First-principles data

* subsurface interstitial N under the Ni/Si-terminated NiSi(010) surface, axes b < a < c, the most weakly bound atom of an adsorbed layer of 10.4 N atoms/nm² (6 per cell), with the others left on the surface, most stable site up to 2.15 Å deep: rev-vdW-DF2 (remark: a host atom moved far off its site; metastable, as a structure with a displaced host atom lies lower) height h of N above the top atoms of the bare surface -1.66 Å, distance from the nitrogen atom to its nearest silicon neighbor 1.82 Å, distance from the nitrogen atom to its nearest nickel neighbor 2.00 Å, distance d_N–N to the nearest neighbouring N of the overlayer 2.56 Å, Bader charge of the nitrogen atom -1.98 e